Compound & Space group & System & Theory & Result \\
\hline
MgTiPt2 & I4/mmm, #139 & - & DFT-r2SCAN & shear modulus 75 GPa; elastic modulus 198 GPa \\
GaB4As5 & I-4m2, #119 & - & HSE06 with spin-orbit coupling & Eg,dir − Eg (HSE06+SOC) 0.00 eV; SOC-induced band gap narrowing (HSE06) 0.08 eV \\
LiGa2SbSe2 & P6_3mc, #186 & - & r2SCAN+rVV10 & magnetic moment per atom 0.0 μB/atom \\
ZnAl2GeN4 & P-42m, #111 & - & DFT-HSE06 & theoretical minimum direct band gap 3.89 eV \\
La2Gd4O9 & C2/m, #12 & - & DFT-r2SCAN & density 7.79 g cm⁻³; signed distance to the hull of all other phases (positive above) 29 meV atom⁻¹; crystal binding energy relative to isolated atoms 6.98 eV/atom \\
Hf3NiPt2 & Pnma & - & DFT-r2SCAN & compression modulus 178 GPa \\
Zn5TeS6 & C2/c, #15 & - & r2SCAN+rVV10 & ΔEf -0.8 eV/atom \\
AgCdIn2V3O12 & C2/c, #15 & - & DFT-r2SCAN & ΔEf -2.1 eV/atom \\
Hf3ZrN2 & C2/m & (20-1) surface & DFT-r2SCAN & work function 3.5 eV \\
Sr2Al2Ge2Te & R-3m, #166 & - & DFT-HSE06 & theoretical minimum direct band gap 0.27 eV; theoretical Eg (with SOC) 0.00 eV \\
IrPd3Sb4(10-10) surface & P-3m1, #164 & - & DFT-r2SCAN & E_surf 0.8 J/m² \\
Sc3Hg2N2 & R-3m, #166 & - & r2SCAN+rVV10 & average surface energy of the equilibrium crystal shape 1.27 J/m²; area fraction of the dominant facet family in the Wulff shape 37 %; flatness of the equilibrium crystal habit 1.1; elongation of the crystal's equilibrium form 1; ΔEf (5 nm particle) -1.265 eV/atom \\
HgZnIn2Ga2Sn2As2P6 & P1, #1 & - & DFT-r2SCAN & r2SCAN electronic dielectric constant 11.40 \\
Ca2BiO2(AsO4) & Cmc2_1, #36 & - & DFT-r2SCAN & density 5.20 g cm⁻³; signed distance to the hull of all other phases (positive above) -28 meV atom⁻¹; crystal binding energy relative to isolated atoms 4.94 eV/atom \\
Na2Zn3O2Se2 & C2/c, #15 & - & DFT-r2SCAN & compression modulus 45 GPa \\
AsSeF & Pmn2_1, #31 & - & r2SCAN+rVV10 & atomic volume 23 Å³/atom \\